Computed values

Crystal & Space group & System & Method & Remark & Result \\
\hline
W$_{5}$Nb$_{4}$ & I4/mmm & - & DFT (PBEsol) & - & mean density of states in a window of roughly ±0.2 eV centred on E$_{F}$ 0.563 states/eV per atom \\
Al$_{2}$CuNi$_{3}$ & P3m1 & (11-20) in-plane biaxial strain of -2.4% & MS-PBEl & - & mean density of states in a window of roughly ±0.2 eV centred on E$_{F}$ 0.641 states/eV per atom \\
RuNb$_{2}$ & P-3m1 & - & PBEsol+SOC & - & mean density of states in a window of roughly ±0.2 eV centred on E$_{F}$ 0.488 states/eV per atom \\
GaAuSc & P-62m & - & r2SCAN meta-GGA & - & mean density of states in a window of roughly ±0.2 eV centred on E$_{F}$ 0.241 states/eV per atom \\
SnHf$_{3}$Si & Cmmm & - & DFT (PBEsol) & doubtful & mean density of states in a window of roughly ±0.2 eV centred on E$_{F}$ 0.717 states/eV per atom \\
Co$_{4}$SrP$_{3}$ & P4/mmm & keeping the SrRh$_{4}$P$_{3}$ lattice & HSE06 hybrid DFT & - & mean density of states in a window of roughly ±0.2 eV centred on E$_{F}$ 0.283 states/eV per atom \\
PdMnFe$_{2}$ & Fm-3m & P = 5 GPa & r2SCAN meta-GGA & - & mean density of states in a window of roughly ±0.2 eV centred on E$_{F}$ 0.820 states/eV per atom; mean Fermi velocity ⟨v$_{F}$⟩ 3.217 10⁵ m/s; near-E$_{F}$ spin polarization -67.16 %; maximum local spin moment 3.435 Bohr magnetons \\
Ru$_{4}$Cr & I4/m & - & WC & - & mean density of states in a window of roughly ±0.2 eV centred on E$_{F}$ 1.226 states/eV per atom \\
Ga$_{4}$PdSc$_{5}$ & P4/mmm & - & r2SCAN meta-GGA & - & mean density of states in a window of roughly ±0.2 eV centred on E$_{F}$ 0.389 states/eV per atom; modulus of rigidity (Hill average) 38.03 GPa; VRH Young's modulus 99.82 GPa; elastic constant C$_{11}$ 111.5 GPa; elastic constant C$_{12}$ 80.82 GPa; elastic constant C$_{13}$ 76.42 GPa \\
AlCd$_{4}$Hf$_{5}$ & P4/mmm & - & AM05 & - & mean density of states in a window of roughly ±0.2 eV centred on E$_{F}$ 0.908 states/eV per atom \\
anti-CdI2-type CTa$_{2}$ & - & - & r2SCAN meta-GGA & - & mean density of states in a window of roughly ±0.2 eV centred on E$_{F}$ 0.225 states/eV per atom; mean Fermi velocity ⟨v$_{F}$⟩ 5.003 10⁵ m/s \\
AgCrTi$_{2}$ & P4/mmm & keeping the Zr$_{2}$CrAg lattice & revTPSS & - & mean density of states in a window of roughly ±0.2 eV centred on E$_{F}$ 1.042 states/eV per atom \\